Calculated properties

BaTbAgTe3 (space group Cmcm), at a temperature of 300 K / r2SCAN+rVV10 / median free path (heat carriers): 22 nm / median speed (heat carriers): 1.6 km/s / median lifetime (heat carriers): 14 ps
Ag2CdGeS4 (space group Pmn21), at 300 K / r2SCAN / median free path (heat carriers): 28 nm / median speed (heat carriers): 1.5 km/s / median lifetime (heat carriers): 16 ps
LiBa2AlS4 (space group P21/m), at 300 K / r2SCAN+rVV10 / median free path (heat carriers): 20 nm / median speed (heat carriers): 2.3 km/s / median lifetime (heat carriers): 7.9 ps
CrSnVO6 (space group P4_2nm), at a temperature of 300 K / r2SCAN+U / median free path (heat carriers): 29 nm / median speed (heat carriers): 3.9 km/s / median lifetime (heat carriers): 6.7 ps
Ac2SiI2 (space group R-3m), at a temperature of 600 K / r2SCAN+rVV10 / median free path (heat carriers): 17 nm / median speed (heat carriers): 1.4 km/s / median lifetime (heat carriers): 11 ps
FeGe2 (space group I4/mcm), at 600 K / r2SCAN / median free path (heat carriers): 12 nm / median speed (heat carriers): 3.0 km/s / median lifetime (heat carriers): 3.7 ps
Sr6CoRu2O12 (space group C2/m), at a temperature of 300 K / r2SCAN+U / median free path (heat carriers): 26 nm / median speed (heat carriers): 3.1 km/s / median lifetime (heat carriers): 8.5 ps
LuOBr (space group P4/nmm), at 300 K / r2SCAN+rVV10 / median free path (heat carriers): 8.6 nm / median speed (heat carriers): 2.2 km/s / median lifetime (heat carriers): 5.1 ps
delafossite silver gallium oxide (space group R-3m), at a temperature of 600 K / r2SCAN / median free path (heat carriers): 16 nm / median speed (heat carriers): 3.6 km/s / median lifetime (heat carriers): 4.2 ps
EuTaO4 (space group P2/c), at 300 K / r2SCAN / median free path (heat carriers): 35 nm / median speed (heat carriers): 2.7 km/s / median lifetime (heat carriers): 12 ps
alpha-Sr2Cu(BO3)2, at a temperature of 600 K / r2SCAN / median free path (heat carriers): 12 nm / median speed (heat carriers): 2.6 km/s / median lifetime (heat carriers): 4.0 ps
CoMnCrO4 (space group P4_122), at a temperature of 600 K / r2SCAN+U / median free path (heat carriers): 50 nm / median speed (heat carriers): 3.7 km/s / median lifetime (heat carriers): 12 ps
SmCrS3 (space group Pnma), at 600 K / r2SCAN / median free path (heat carriers): 14 nm / median speed (heat carriers): 2.7 km/s / median lifetime (heat carriers): 4.6 ps
Sr2YbTaO6 (space group P21/c), at 300 K / r2SCAN / median free path (heat carriers): 26 nm / median speed (heat carriers): 2.7 km/s / median lifetime (heat carriers): 10 ps
molybdenum trioxide (MoO3) (space group Pna2_1), at a temperature of 300 K / r2SCAN / median free path (heat carriers): 6.6 nm / median speed (heat carriers): 2.8 km/s / median lifetime (heat carriers): 2.4 ps
Bi2IrO6 (space group Pc), at a temperature of 300 K / r2SCAN / median free path (heat carriers): 3.4 nm / median speed (heat carriers): 1.9 km/s / median lifetime (heat carriers): 2.9 ps
Ca2Cr2O5 (space group Ima2), at a temperature of 300 K / r2SCAN+U / median free path (heat carriers): 15 nm / median speed (heat carriers): 3.4 km/s / median lifetime (heat carriers): 4.0 ps
magnesium antimonate (MgSb2O6) (space group P4_2/mnm), at a temperature of 600 K / r2SCAN / median free path (heat carriers): 43 nm / median speed (heat carriers): 4.0 km/s / median lifetime (heat carriers): 10 ps
CrVO4-type thallium(III) phosphate, at a temperature of 300 K / r2SCAN / median free path (heat carriers): 10 nm / median speed (heat carriers): 2.1 km/s / median lifetime (heat carriers): 5.9 ps
Nd2MgSnO6 (space group P2_1/c), at a temperature of 600 K / r2SCAN / median free path (heat carriers): 27 nm / median speed (heat carriers): 3.0 km/s / median lifetime (heat carriers): 7.6 ps
Sr2ZnGe2OS6 (space group P-42_1m), at a temperature of 600 K / r2SCAN / median free path (heat carriers): 21 nm / median speed (heat carriers): 2.4 km/s / median lifetime (heat carriers): 7.8 ps
Nd4S3Br6 (space group C2/c), at a temperature of 300 K / r2SCAN+rVV10 / median free path (heat carriers): 1.8 nm / median speed (heat carriers): 1.2 km/s / median lifetime (heat carriers): 1.9 ps
Ba2Zn2Sb2O (space group P6_3/mmc), at a temperature of 600 K / r2SCAN+rVV10 / median free path (heat carriers): 10 nm / median speed (heat carriers): 1.9 km/s / median lifetime (heat carriers): 5.6 ps
BaMo2(P2O7)2 (space group C2/c), at a temperature of 600 K / r2SCAN+U / median free path (heat carriers): 3.4 nm / median speed (heat carriers): 2.5 km/s / median lifetime (heat carriers): 1.3 ps